Simulation summary

In2RuY6 (P31m), Zr_Y (14-fold site), 1 in every 18 substituted by DFT (r2SCAN) (remark: doubtful: it includes the strain energy of another functional's geometry) -> energy of substitution 0.02 eV
In2AlN3 (P63mc), Ge substituting for Al, 1 in 8 by DFT (r2SCAN) (remark: doubtful) -> energy of substitution 3.21 eV
Ba3SiO (Imma), H_O, 1 in every 6 substituted by DFT (r2SCAN) -> energy of substitution 5.28 eV
pyrite-type PbO2 (Pa-3), Pt substituting for Pb, 1 in 8 by hybrid DFT (HSE06) (remark: doubtful: it includes the strain energy of another functional's geometry) -> energy of substitution 1.04 eV
rock-salt cadmium sulfide (Fm-3m), Sc_Cd, 1 in every 16 substituted by DFT-LDA (remark: doubtful: it includes the strain energy of another functional's geometry) -> energy of substitution -3.32 eV
BiInNa2I6 (R3), Si_Bi, 1 in every 4 substituted by DFT (r2SCAN) (remark: doubtful) -> energy of substitution 1.77 eV
Ni (Fm-3m), Ga substituting for Ni, 1 in 27 by DFT (PBEsol) -> energy of substitution -1.18 eV
Sn4IrNi3La2 (C222), Ga_Sn (site 2 of 3), 1 in every 12 substituted by PET-OMAD-S (machine-learned potential) -> energy of substitution 0.06 eV
zinc metagermanate (Pnma), Cd_Zn, 1 in every 8 substituted by DFT (PBEsol) (remark: doubtful: the cell isn't fully relaxed) -> energy of substitution 0.90 eV
orthorhombic copper zinc germanium sulfide, Bi_S (site 1 of 3), 1 in every 16 substituted by DFT (PBEsol) -> energy of substitution 2.56 eV
AlCu6Y2 (P-3m1), Sc_Y, 1 in every 6 substituted by DFT (PBEsol) -> energy of substitution 0.15 eV
Ca3Ag2Ge4 (C2/m), Sb substituting for Ge (3-fold site), 1 in 12 by DFT (PBEsol) -> energy of substitution -0.16 eV